{"compound": "monoclinic ZnCd₃Hg₂O₆ (zinc cadmium mercury oxide)", "space_group": "Cm, monoclinic", "method": "BEEF-vdW", "remark": "doubtful: the cell and its end members may not have kept one structure", "energy of mixing from Cd2HgO3 and Zn2HgO3 in the R-3m structure [meV/atom]": 17.81}